| formula | symmetry | case | method | remark | result |
|---|---|---|---|---|---|
| Ba4FeCoO6 | C2/m | - | HSE06 | - | formation energy per atom -2.25 eV atom⁻¹ |
| ordered AlP0.6As0.4 | Cm | - | BEEF-vdW | doubtful | electron effective mass 0.34 m_0 |
| Heusler TiRu2Al | - | - | LDA | doubtful: it includes the strain energy of another functional's geometry | formation energy per atom -0.76 eV atom⁻¹ |
| Ti2TaAlC2 | P3m1 | - | MACE-MPA-0 (machine-learned potential) | - | bulk modulus B 172 GPa |
| ordered Ta0.5Nb0.5MoP2 | Pmm2 | - | PBEsol | - | DOS within ~0.2 eV of EF 0.413 states/eV per atom; Voigt–Reuss–Hill shear modulus 137.6 GPa; Hill-averaged Young's modulus 341.6 GPa; isotropic Poisson ratio (VRH) 0.241; isotropic aggregate VP 6.987 km/s; S-wave velocity of the polycrystalline material 4.080 km/s |
| ordered MgS0.5Se0.25Te0.25 | Amm2 | - | HSE06 | - | lattice constant a 4.202 angstrom; b-axis length 8.410 angstrom; lattice constant c 11.81 angstrom; density 2.926 g/cm3; mean nearest-neighbour distance 2.522 angstrom |
| In5N2P2As | R3m | +1.6% biaxial strain in the (0001) plane | TASK | - | DOS within ~0.2 eV of EF 0.056 states/eV per atom |
| LaNiBi2 | P4/nmm | - | r2SCAN | - | DOS within ~0.2 eV of EF 0.662 states/eV per atom |
| ordered PbGe0.5Si4.5 | P3m1 | - | HSE06 | without LO-TO splitting | highest Γ-point phonon frequency 480 1/cm |
| BaSrCaMoO6 | F-43m | - | HSE06 | without LO-TO splitting | highest Γ-point phonon frequency 853 1/cm |
| Ba2AsPS6 | R3 | - | mBEEF | - | directionally averaged hole effective mass (harmonic mean) 0.881 m_0 |
| CsCl-type RhIn | Pm-3m | +1.6% biaxial strain in the (110) plane, other dimensions held | PBEsol | - | min. optical phonon freq. at Γ (imag. as negative) 155.9 1/cm |